First-principles data

compound & symmetry & system & method & work function [eV] & measured \\
\hline
MoN2V (11-20) & P-6m2 & 8.5 Å film & DFT-LDA & 4.75 & - \\
CeCo2Si2 (100) & I4/mmm & 5.8 Å film & r2SCAN+rVV10 & 4.08 & - \\
beta-tin (100) & - & 14.8 Å film & revPBE & 4.00 & work function = 4.4 eV ((100) face) \\
Ge2NiPt (010) & Pmc2_1 & 12.1 Å film & GGA-PBEsol & 4.61 & - \\
SnSb (tin antimonide) & - & (100)-oriented film, about 15 Å thick, with Pb for the outermost Sn & GGA-PBEsol & 4.04 & - \\
LaAg2 & Imma & (110) surface, 8.0 Å film & GGA-PBEsol & 3.35 & - \\
WN2 (tungsten dinitride) & P6_3/mmc & (11-20) facet, 8.7 Å film & GGA-PBEsol & 3.97 & - \\
CNb2Si (110) & P4/mmm & 7.3 Å film & GGA-PBE & 4.33 & - \\
Sr2N & R-3m & (11-20) surface, 9.5 Å film & GGA-PBE & 2.00 & - \\
AgInY (110) & I4mm & 4.9 Å film & GGA-PBE & 3.59 & - \\
CaPtGa & Pnma & (010) surface, 4.4 Å film & r2SCAN+SOC & 2.65 & - \\
C3Ge2Si6Sn (010) & Cm & 5.4 Å film & GGA-PBE & 5.14 & - \\
FeSi-type ruthenium monosilicide (001) & - & 7.1 Å film & GGA-PBE & 4.68 & - \\
PtRh (11-20) & R-3m & 9.5 Å film & GGA-PBEsol & 5.04 & - \\
PbSnTe4Tl2 & - & (100)-oriented film, about 7 Å thick ({0001} on the underlying hexagonal axes), with Cs for the outermost Tl & GGA-PBE & 1.55 & - \\
Ge2IrPd (010) & Pmc2_1 & 12.4 Å film & GGA-PBEsol & 4.46 & - \\